Relaxed structures from a DFT study of As on Ga's site near the interface of Al2O3 on In0.5Ga0.5As(110)

They can include metastable forms and reference structures, such as a clean host or a free molecule. Learned potentials proposed many of the starting structures, and made any amorphous part.

A periodic cell (Al60As55Ga29H4In24O90, charge -1, net moment 1 μB), relaxed in HSE06:
262
Lattice="11.849 0 0 0 12.4576 0 0.4713 -0.3127 30.4117" pbc="T T T"
As 1.664 4.086 0.157
As 7.388 8.142 0.175
As 1.674 8.206 0.165
As 1.569 12.407 0.295
As 7.711 3.978 0.507
Ga 3.121 6.144 0.513
Ga 9.051 1.825 0.685
Ga 8.964 9.923 0.709
Ga 2.705 10.296 0.812
As 7.746 12.185 0.849
Ga 2.714 2.033 0.874
Ga 8.51 6.237 1.201
H 8.57 12.175 2.123
As 10.671 6.137 2.341
In 0.323 4.004 2.419
In 0.38 8.228 2.447
In 5.973 8.255 2.385
In 5.996 4.011 2.524
In 0.167 12.304 2.52
As 4.455 6.124 2.604
As 10.469 10.175 2.635
As 4.333 10.268 2.63
As 4.358 2 2.668
As 10.493 1.975 2.651
In 5.849 12.35 2.723
As 8.588 6.142 3.782
As 7.526 8.345 4.519
As 7.573 3.922 4.609
Ga 9.031 1.937 4.687
As 1.694 4.064 4.671
Ga 3.126 6.109 4.668
As 1.729 8.167 4.689
Ga 9.033 10.286 4.67
As 1.702 12.336 4.67
As 7.613 12.348 4.686
Ga 3.034 1.987 4.77
Ga 3.054 10.253 4.751
As 10.195 6.127 6.62
In 11.886 4.178 6.734
As 4.474 6.118 6.743
In 11.889 8.077 6.723
In 6.094 8.172 6.726
As 10.394 10.259 6.727
In 0.104 12.356 6.735
As 4.465 1.983 6.794
As 10.398 1.994 6.75
In 6.083 4.06 6.776
As 4.497 10.267 6.751
In 6.06 12.366 6.798
Ga 3.064 1.996 8.844
Ga 9.019 1.992 8.813
As 1.696 4.064 8.786
As 7.688 4.08 8.844
Ga 3.073 6.137 8.789
Ga 9.144 6.135 8.806
As 1.706 8.213 8.761
As 7.691 8.184 8.802
Ga 3.085 10.279 8.781
Ga 9.008 10.288 8.775
As 1.718 12.362 8.802
As 7.659 -0.084 8.859
As 4.474 6.137 10.825
In 6.068 8.206 10.848
As 4.49 10.291 10.813
As 10.371 10.297 10.842
In 6.037 -0.061 10.918
In 11.975 -0.082 10.88
As 4.441 2.001 10.922
As 10.382 2.001 10.9
In 6.061 4.06 10.89
In 11.996 4.065 10.9
As 10.403 6.14 10.948
In 11.989 8.225 10.86
Ga 8.92 10.333 12.845
As 1.759 -0.106 12.942
Ga 3.121 6.156 12.873
As 1.765 8.241 12.913
Ga 3.168 10.304 12.877
As 7.591 -0.031 13.021
Ga 3.119 1.983 13.027
Ga 8.988 2.014 12.961
As 1.774 4.072 12.968
As 7.607 4.091 13.015
Ga 9.003 6.152 12.982
As 7.616 8.211 12.964
In 11.857 -0.12 14.878
In 11.945 8.313 14.929
As 10.275 10.284 14.856
As 4.585 10.383 14.897
As 10.468 2.045 14.964
In 12.049 4.1 15.042
As 4.387 6.156 14.988
As 10.436 6.163 15.018
In 6.008 8.208 15.046
In 6 4.076 15.109
As 4.461 1.987 15.165
In 6.241 -0.013 15.313
Ga 2.615 6.46 16.689
Ga 3.01 10.297 16.743
As 1.624 -0.086 16.925
Ga 8.935 10.281 16.922
Ga 2.808 2.041 17.024
As 7.902 3.863 16.973
Ga 9.018 6.047 17.02
As 1.362 8.479 17.142
As 7.577 8.085 17.175
Ga 9.554 1.823 17.256
As 1.493 4.261 17.332
As 7.824 -0.001 17.438
H 3.946 10.387 18.024
H 7.145 3.967 18.281
O 3.591 6.654 18.326
O 10.338 9.994 18.285
O 10.772 2.817 18.444
O 3.398 1.467 18.905
O 9.961 5.552 18.853
O 10.471 0.479 19.048
O 4.978 4.081 19.139
Al 11.311 4.425 19.067
Al 10.99 11.348 19.201
Al 2.1 0.155 19.288
Al 3.79 5.302 19.403
Al 3.867 7.867 19.566
Al 7.044 8.456 19.617
O 5.171 9.042 19.579
Al 9.741 9.12 19.723
O 8.047 9.886 19.681
O 0.796 11.189 19.732
Al 11.154 1.824 19.949
O 8.768 7.677 19.881
Al 4.019 2.702 19.994
O 6.265 11.586 20.061
O 2.779 4.103 20.235
O 3.202 11.296 20.249
O 1.098 1.377 20.264
Al 8.998 6.043 20.254
O 2.305 8.384 20.34
Al 4.858 10.629 20.326
O 5.934 2.318 20.415
Al 6.236 4.035 20.396
O 0.724 5.731 20.418
O 7.344 5.402 20.534
O 4.523 6.52 20.516
Al 1.893 10.121 20.529
O 10.933 3.622 20.721
O 11.293 8.557 20.658
Al 6.312 0.693 20.757
O 10.069 10.746 20.754
Al 8.096 11.216 20.753
Al 0.795 7.417 20.898
O 8.04 0.541 21.112
O 6.697 7.962 21.39
Al 1.658 4.64 21.491
Al 5.932 6.339 21.602
O 10.657 1.224 21.685
O 3.541 2.162 21.674
Al 1.848 1.81 21.787
O 5.44 4.523 21.913
O 9.829 5.946 21.866
Al 11.188 9.963 21.96
O 5.232 0.43 22.067
O 1.196 9.975 22.144
O 4.977 10.202 22.096
Al 9.002 1.432 22.232
Al 10.211 4.213 22.233
O 7.752 10.505 22.382
O 1.132 3.224 22.51
Al 6.455 9.274 22.542
O 8.736 3.163 22.607
O 2.617 5.458 22.719
O 0.572 7.102 22.707
O 1.403 0.526 22.951
Al 4.815 1.986 22.994
Al 10.635 7.169 22.998
Al 11.455 0.446 23.05
O 5.19 6.608 23.169
O 10.427 8.898 23.166
Al 4.752 11.623 23.226
Al 4.314 5.048 23.335
O 11.035 11.262 23.265
O 8.94 0.463 23.71
O 11.129 4.399 23.71
Al 1.97 9.685 23.709
O 2.888 8.199 23.822
O 6.441 1.979 23.884
Al 1.957 6.639 23.919
Al 7.952 11.414 23.933
O 4.27 3.434 24.037
O 4.079 0.747 24.144
Al 7.584 3.313 24.118
O 3.21 10.916 24.123
O 6.138 8.744 24.169
O 6.253 11.706 24.169
Al 0.461 3.012 24.289
O 11.175 1.578 24.363
Al 4.522 7.666 24.396
Al 2.336 0.593 24.471
O 10.124 6.727 24.609
Al 10.715 10.068 24.573
O 6.913 4.762 24.667
O 2.059 2.263 24.942
O 3.587 6.046 24.901
O 0.693 9.72 24.884
O 8.864 10.301 24.922
Al 9.5 1.307 25.234
Al 5.986 0.667 25.273
Al 11.226 5.346 25.256
O 8.808 2.939 25.354
O 0.895 6.416 25.385
Al 3.684 2.816 25.571
O 12.089 3.853 25.841
O 7.712 0.482 25.945
Al 6.555 8.518 25.889
O 2.041 -0.17 26.02
Al 3.332 11.081 25.962
O 7.52 7.021 26.07
Al 9.272 7.035 26.145
O 4.819 8.195 26.106
O 4.995 1.819 26.322
Al 6.838 5.327 26.297
O 10.777 10.396 26.33
O 4.945 11.522 26.28
Al 3.76 5.638 26.636
O 2.98 4.009 26.728
O 10.156 5.61 26.718
Al 0.659 10.007 26.73
Al 8.989 10.139 26.742
O 2.533 9.761 26.793
O 10.086 1.454 26.879
O 7.138 9.845 26.887
O 5.351 5.468 27.063
Al 1.161 6.853 27.142
Al 8.982 3.094 27.161
Al 1.305 3.695 27.245
O 9.468 8.423 27.197
O 2.886 7 27.412
O 7.703 4.323 27.501
O 12.181 8.359 27.516
Al 3.728 8.6 27.487
Al 7.917 0.364 27.709
Al 5.766 10.759 27.658
Al 1.74 0.348 27.809
O 0.929 2.002 27.818
O 0.737 5.287 27.92
O 0.487 11.494 27.939
O 9.068 11.492 27.953
Al 4.943 1.215 28.064
O 3.381 0.539 28.224
O 6.281 -0.104 28.28
Al 11.068 1.894 28.258
O 8.037 2.008 28.257
O 10.391 3.545 28.328
Al 10.839 5.267 28.345
O 4.746 9.61 28.435
Al 10.688 8.303 28.543
Al 10.712 11.503 28.77
Al 6.933 3.312 28.855
O 5.408 2.575 28.992
O 10.581 6.717 29.19
O 10.673 0.724 29.497
O 10.57 9.837 29.454
H 4.664 5.82 29.769

A periodic cell (Al60As55Ga29H4In24O90, charge -2), relaxed in HSE06:
262
Lattice="11.849 0 0 0 12.4576 0 0.4713 -0.3127 30.4117" pbc="T T T"
As 1.709 4.177 0.052
As 7.381 8.248 0.118
As 1.666 8.294 0.109
As 1.622 0.089 0.251
As 7.801 4.177 0.442
Ga 3.136 6.251 0.452
Ga 9.013 1.951 0.714
Ga 8.989 6.502 0.713
Ga 8.931 10.018 0.729
Ga 2.688 10.385 0.775
As 7.725 12.293 0.815
Ga 2.785 2.17 0.855
H 8.554 12.283 2.086
In 0.183 4.289 2.215
In 0.239 8.148 2.329
In 6.001 8.308 2.353
In 0.154 12.404 2.437
In 6.116 4.196 2.515
As 10.532 2.102 2.604
As 4.442 2.153 2.636
As 4.443 6.209 2.57
As 4.332 10.325 2.57
As 10.489 10.262 2.598
As 10.358 6.234 2.681
In 5.83 12.426 2.694
As 7.502 8.556 4.444
As 1.656 4.13 4.488
Ga 9.015 2.014 4.61
Ga 3.093 6.166 4.643
As 1.701 8.226 4.553
Ga 8.985 10.422 4.584
As 1.7 12.398 4.588
As 7.597 0.005 4.652
Ga 3.024 2.065 4.694
As 7.598 3.975 4.651
Ga 3.054 10.304 4.703
As 8.498 6.25 5.319
In 0.139 4.079 6.628
In 6.15 8.157 6.606
In 11.939 8.23 6.623
In 0.104 -0.063 6.668
As 10.369 2.016 6.703
In 6.035 4.056 6.71
As 4.455 6.149 6.704
As 4.47 10.258 6.732
As 10.348 10.324 6.669
In 5.999 12.386 6.739
As 4.39 2.005 6.776
As 10.421 6.13 6.919
Ga 3.051 6.174 8.735
As 1.681 8.257 8.736
Ga 3.06 10.327 8.741
Ga 8.993 10.329 8.747
As 1.667 -0.068 8.787
As 7.628 -0.046 8.805
Ga 3.035 2.002 8.834
Ga 9 2.03 8.782
As 1.688 4.086 8.768
As 7.642 4.101 8.802
As 7.661 8.235 8.765
Ga 9.046 6.166 8.913
As 4.452 6.166 10.794
In 6.051 8.238 10.821
In 11.965 8.254 10.835
As 4.47 10.324 10.789
As 10.339 10.322 10.833
In 11.944 -0.062 10.866
In 6.038 -0.04 10.888
As 4.43 2.015 10.914
As 10.359 2.028 10.88
In 6.04 4.084 10.866
In 11.973 4.091 10.871
As 10.385 6.166 11.004
Ga 3.108 6.177 12.848
Ga 8.902 10.341 12.844
As 1.742 -0.089 12.93
Ga 8.972 2.035 12.94
As 1.763 4.089 12.945
As 1.752 8.265 12.892
Ga 3.163 10.326 12.858
As 7.58 -0.015 13.01
Ga 3.11 1.995 13.014
As 7.587 4.111 13.007
Ga 8.992 6.172 13.026
As 7.589 8.223 12.962
In 11.848 -0.114 14.872
As 10.46 2.057 14.944
In 11.956 8.327 14.928
As 10.267 10.286 14.859
As 4.577 10.397 14.89
In 12.048 4.108 15.029
As 4.368 6.163 14.977
As 10.44 6.177 15.049
In 5.993 8.216 15.047
In 5.977 4.078 15.091
As 4.445 1.986 15.169
In 6.244 -0.006 15.308
Ga 2.61 6.451 16.695
Ga 3.021 10.309 16.748
As 1.602 -0.094 16.941
Ga 8.938 10.276 16.934
Ga 2.801 2.023 17.034
As 7.883 3.879 16.965
Ga 9.023 6.051 17.039
As 1.377 8.483 17.147
Ga 9.521 1.858 17.22
As 7.568 8.083 17.183
As 1.482 4.247 17.336
As 7.83 0.004 17.444
H 3.968 10.417 18.022
H 7.139 3.953 18.281
O 3.589 6.624 18.335
O 10.338 9.964 18.303
O 10.755 2.777 18.452
O 3.4 1.437 18.919
O 9.959 5.518 18.877
O 10.465 0.434 19.099
Al 11.303 4.383 19.067
O 4.981 4.047 19.154
Al 10.996 11.311 19.224
Al 2.102 0.127 19.303
Al 3.791 5.269 19.41
Al 3.869 7.836 19.576
Al 7.045 8.429 19.628
O 5.167 9.015 19.59
Al 9.745 9.086 19.74
O 8.052 9.856 19.695
O 0.803 11.153 19.752
O 8.77 7.644 19.901
Al 11.155 1.786 19.963
Al 4.02 2.668 20.011
O 6.272 11.553 20.079
O 2.782 4.069 20.245
O 1.104 1.346 20.285
Al 9.002 6.01 20.278
Al 4.86 10.601 20.343
O 3.206 11.267 20.267
O 5.939 2.285 20.435
Al 6.237 4.003 20.413
O 0.739 5.703 20.439
O 2.311 8.354 20.356
O 4.527 6.488 20.522
O 7.348 5.37 20.553
Al 1.901 10.09 20.552
O 10.948 3.586 20.73
O 11.301 8.521 20.675
Al 6.316 0.659 20.779
O 10.074 10.702 20.779
Al 8.104 11.182 20.772
Al 0.806 7.384 20.917
O 8.044 0.505 21.132
O 6.694 7.933 21.4
Al 1.666 4.604 21.506
Al 5.932 6.309 21.615
O 10.672 1.194 21.712
O 3.543 2.133 21.693
Al 1.851 1.775 21.812
O 5.44 4.494 21.925
O 9.842 5.905 21.886
Al 11.197 9.924 21.98
O 5.224 0.393 22.08
O 4.977 10.17 22.114
Al 9.014 1.394 22.246
O 1.206 9.937 22.167
Al 10.235 4.17 22.252
O 7.76 10.464 22.397
O 1.136 3.193 22.532
O 8.753 3.126 22.614
Al 6.455 9.242 22.558
O 2.627 5.424 22.731
O 0.582 7.069 22.725
O 1.413 0.488 22.974
Al 4.818 1.951 23.012
Al 10.647 7.129 23.016
Al 11.465 0.409 23.075
O 5.194 6.578 23.182
O 10.434 8.857 23.183
O 11.049 11.222 23.289
Al 4.753 11.59 23.25
Al 4.322 5.014 23.352
O 8.955 0.418 23.719
O 11.14 4.359 23.742
Al 1.979 9.654 23.738
O 2.899 8.167 23.837
O 6.453 1.944 23.882
Al 1.97 6.606 23.929
Al 7.964 11.373 23.949
Al 7.596 3.276 24.119
O 4.281 3.401 24.055
O 4.089 0.715 24.169
O 6.138 8.713 24.186
O 3.212 10.889 24.154
O 6.267 11.675 24.171
Al 0.478 2.974 24.33
O 11.186 1.541 24.387
Al 4.529 7.633 24.417
Al 2.342 0.544 24.504
O 10.137 6.688 24.627
Al 10.726 10.024 24.592
O 6.935 4.734 24.653
O 3.595 6.01 24.912
O 0.699 9.667 24.909
O 8.874 10.258 24.938
O 2.074 2.223 24.954
Al 9.502 1.263 25.242
Al 5.996 0.627 25.288
Al 11.249 5.311 25.282
O 8.819 2.9 25.354
O 0.909 6.387 25.394
Al 3.695 2.777 25.591
O 12.119 3.826 25.883
Al 6.557 8.484 25.906
O 7.729 0.447 25.951
Al 3.336 11.058 26.014
O 2.034 -0.211 26.052
O 7.529 6.989 26.067
O 4.826 8.155 26.13
Al 9.279 7.007 26.153
O 5.03 1.8 26.33
Al 6.855 5.288 26.286
O 10.78 10.331 26.349
O 4.968 11.48 26.273
Al 3.775 5.598 26.646
O 2.992 3.974 26.745
O 10.181 5.607 26.749
O 2.536 9.713 26.817
Al 0.661 9.958 26.763
Al 8.997 10.094 26.765
O 10.083 1.409 26.886
O 7.15 9.809 26.896
O 5.37 5.421 27.052
Al 1.179 6.825 27.146
Al 8.99 3.046 27.162
O 9.464 8.369 27.24
Al 1.332 3.663 27.319
O 2.9 6.958 27.415
O 7.729 4.293 27.483
Al 3.736 8.563 27.526
O 12.153 8.291 27.551
Al 7.948 0.338 27.721
Al 5.786 10.736 27.664
O 0.947 1.952 27.835
Al 1.76 0.292 27.905
O 0.732 5.284 27.941
O 0.5 11.426 27.96
O 9.082 11.453 27.956
Al 4.982 1.196 28.073
O 3.437 0.481 28.171
O 6.307 -0.129 28.278
Al 11.086 1.836 28.256
O 8.044 1.984 28.268
O 10.414 3.495 28.311
Al 10.849 5.206 28.35
O 4.762 9.594 28.439
Al 10.669 8.263 28.594
Al 10.723 11.47 28.787
Al 6.961 3.307 28.876
O 5.436 2.557 29.01
O 10.521 6.63 29.286
O 10.694 0.679 29.487
O 10.578 9.807 29.465
H 4.706 5.958 29.731

A periodic cell (Al60As55Ga29H4In24O90, charge -2), relaxed in HSE06:
262
Lattice="11.849 0 0 0 12.4576 0 0.4713 -0.3127 30.4117" pbc="T T T"
As 1.713 8.277 0.112
As 7.33 8.291 0.191
As 1.668 0.063 0.282
As 7.802 4.155 0.448
Ga 3.201 6.246 0.454
Ga 8.908 6.492 0.598
Ga 9.038 1.925 0.715
Ga 8.953 10.009 0.735
Ga 2.884 2.144 0.836
Ga 2.744 10.356 0.789
As 7.733 12.281 0.817
H 8.552 12.269 2.096
In 0.308 4.14 2.163
As 10.533 6.16 2.318
In 0.286 8.21 2.34
In 0.155 12.381 2.455
As 10.52 2.074 2.633
As 4.517 2.166 2.65
In 6.177 4.248 2.568
As 4.49 6.243 2.581
In 6.131 8.316 2.566
As 10.467 10.24 2.635
As 4.367 10.283 2.605
In 5.828 12.402 2.701
As 1.719 4.125 4.455
As 1.709 -0.044 4.602
Ga 3.136 6.168 4.638
As 7.768 8.082 4.562
As 1.693 8.208 4.59
Ga 8.891 10.225 4.628
Ga 8.977 1.916 4.656
Ga 3.074 2.064 4.688
As 7.736 4.012 4.693
Ga 3.031 10.309 4.695
As 7.588 12.341 4.651
As 9.676 5.562 4.824
In 11.726 4.098 6.319
In 6.109 8.286 6.546
In 6.021 -0.046 6.748
As 10.334 1.944 6.727
In 6.06 4.13 6.727
As 4.476 6.211 6.713
In 11.929 8.262 6.681
As 4.446 10.319 6.727
As 10.335 10.334 6.676
In 0.123 12.378 6.692
As 4.449 2.049 6.762
As 10.478 6.18 7.196
As 1.61 4.084 8.588
Ga 3.02 6.128 8.725
As 1.716 -0.038 8.782
As 7.622 -0.041 8.828
Ga 8.992 2.033 8.811
Ga 3.037 2.089 8.822
As 7.631 4.116 8.842
As 1.709 8.263 8.752
As 7.578 8.287 8.775
Ga 3.068 10.331 8.772
Ga 8.994 10.331 8.761
Ga 8.934 6.239 9.022
In 11.957 -0.038 10.844
In 11.993 4.117 10.759
As 4.424 6.171 10.792
In 6.004 8.254 10.846
In 11.959 8.263 10.828
As 10.348 10.341 10.837
As 4.455 10.351 10.821
In 6.027 -0.022 10.903
As 4.421 2.028 10.916
As 10.369 2.052 10.883
In 6.016 4.099 10.894
As 10.373 6.178 11.026
Ga 3.088 6.18 12.846
Ga 8.9 10.354 12.843
As 1.724 -0.07 12.934
Ga 8.973 2.051 12.939
As 1.731 4.102 12.903
As 1.737 8.273 12.898
Ga 3.134 10.343 12.874
As 7.581 0 13.014
Ga 3.09 2.018 13.005
As 7.585 4.125 13.018
Ga 8.989 6.185 13.047
As 7.584 8.235 12.961
In 11.832 -0.101 14.872
As 10.45 2.072 14.947
In 11.95 8.341 14.938
As 10.257 10.295 14.864
As 4.569 10.409 14.891
In 12.045 4.116 15.008
As 4.358 6.172 14.973
In 5.984 8.226 15.042
In 5.965 4.088 15.095
As 10.439 6.188 15.063
As 4.432 1.997 15.162
In 6.235 0.007 15.306
Ga 2.604 6.46 16.693
Ga 3.019 10.325 16.753
As 1.59 -0.086 16.94
Ga 8.928 10.281 16.936
Ga 2.791 2.029 17.028
As 7.873 3.883 16.969
Ga 9.016 6.053 17.042
Ga 9.511 1.865 17.218
As 7.56 8.084 17.181
As 1.379 8.495 17.155
As 1.475 4.253 17.324
As 7.82 0.012 17.445
H 3.969 10.446 18.024
H 7.139 3.958 18.291
O 3.584 6.624 18.334
O 10.332 9.966 18.301
O 10.75 2.777 18.45
O 3.396 1.438 18.914
O 9.954 5.519 18.874
O 10.459 0.435 19.103
Al 11.3 4.383 19.06
O 4.975 4.048 19.151
Al 10.992 11.313 19.222
Al 2.098 0.129 19.3
Al 3.784 5.268 19.407
Al 3.864 7.835 19.576
Al 7.04 8.429 19.624
O 5.161 9.016 19.587
Al 9.74 9.087 19.738
O 8.048 9.856 19.692
O 0.798 11.154 19.751
O 8.766 7.645 19.9
Al 11.153 1.787 19.96
Al 4.016 2.668 20.006
O 6.268 11.552 20.077
O 2.776 4.067 20.241
O 1.101 1.347 20.283
Al 8.999 6.01 20.276
Al 4.855 10.602 20.337
O 3.201 11.27 20.268
O 5.936 2.286 20.429
Al 6.233 4.004 20.407
O 0.737 5.705 20.436
O 2.309 8.355 20.357
O 4.522 6.486 20.521
Al 1.897 10.091 20.55
O 7.343 5.371 20.551
O 10.949 3.588 20.726
O 11.297 8.52 20.675
Al 6.313 0.66 20.772
O 10.069 10.702 20.777
Al 8.1 11.182 20.768
Al 0.803 7.386 20.913
O 8.041 0.505 21.129
O 6.688 7.933 21.396
Al 1.661 4.604 21.502
Al 5.928 6.308 21.611
O 10.67 1.198 21.711
O 3.542 2.134 21.689
Al 1.85 1.776 21.809
O 5.436 4.492 21.922
O 9.841 5.904 21.883
Al 11.194 9.926 21.977
O 5.224 0.395 22.076
O 4.973 10.17 22.111
Al 9.012 1.395 22.241
Al 10.235 4.17 22.249
O 1.203 9.938 22.165
O 7.756 10.463 22.393
O 1.136 3.192 22.532
O 8.752 3.127 22.612
Al 6.45 9.242 22.554
O 2.624 5.424 22.727
O 0.581 7.07 22.722
O 1.412 0.488 22.97
Al 4.818 1.952 23.008
Al 10.645 7.132 23.008
Al 11.465 0.411 23.072
O 5.193 6.576 23.18
O 10.433 8.86 23.183
Al 4.752 11.591 23.244
Al 4.317 5.013 23.346
O 11.048 11.225 23.286
O 8.952 0.42 23.715
O 11.139 4.352 23.74
Al 1.976 9.655 23.734
O 2.897 8.168 23.835
O 6.452 1.944 23.88
Al 1.967 6.606 23.926
Al 7.962 11.374 23.943
Al 7.596 3.275 24.117
O 4.279 3.401 24.052
O 4.091 0.715 24.166
O 6.136 8.712 24.183
O 3.207 10.893 24.151
O 6.265 11.674 24.167
Al 0.48 2.971 24.332
O 11.186 1.539 24.388
Al 4.526 7.631 24.413
Al 2.344 0.538 24.499
O 10.137 6.686 24.617
Al 10.727 10.027 24.591
O 6.935 4.731 24.655
O 3.592 6.011 24.908
O 0.699 9.668 24.909
O 8.876 10.265 24.933
O 2.075 2.216 24.951
Al 9.501 1.261 25.238
Al 5.993 0.627 25.282
Al 11.25 5.307 25.275
O 8.818 2.898 25.354
O 0.907 6.387 25.393
Al 3.692 2.775 25.586
O 7.724 0.447 25.949
O 12.125 3.826 25.885
Al 6.554 8.48 25.903
Al 3.335 11.054 26.012
O 2.033 -0.215 26.051
O 7.525 6.984 26.065
Al 9.274 7.002 26.139
O 4.823 8.152 26.128
O 5.028 1.798 26.329
Al 6.852 5.284 26.288
O 10.782 10.338 26.349
O 4.966 11.479 26.271
Al 3.772 5.597 26.64
O 2.992 3.974 26.738
O 10.171 5.595 26.732
O 2.535 9.711 26.816
Al 0.662 9.96 26.762
Al 8.993 10.098 26.755
O 10.078 1.4 26.884
O 7.148 9.808 26.889
O 5.366 5.418 27.052
Al 1.177 6.823 27.144
Al 8.985 3.042 27.161
O 9.459 8.372 27.216
Al 1.337 3.662 27.328
O 2.897 6.955 27.414
O 7.723 4.287 27.489
O 12.152 8.29 27.548
Al 3.734 8.559 27.526
Al 7.945 0.335 27.717
Al 5.785 10.732 27.66
O 0.945 1.946 27.833
Al 1.761 0.289 27.899
O 0.725 5.285 27.946
O 0.502 11.426 27.967
O 9.079 11.451 27.955
Al 4.98 1.188 28.068
O 3.436 0.474 28.173
Al 11.083 1.831 28.249
O 6.306 -0.134 28.275
O 8.044 1.979 28.269
O 10.411 3.49 28.306
Al 10.839 5.201 28.333
O 4.763 9.591 28.436
Al 10.656 8.269 28.57
Al 10.72 11.467 28.784
Al 6.957 3.296 28.881
O 5.436 2.539 29.018
O 10.475 6.635 29.24
O 10.699 0.677 29.487
O 10.577 9.802 29.458
H 4.772 5.969 29.735
As 2.292 3.823 30.403
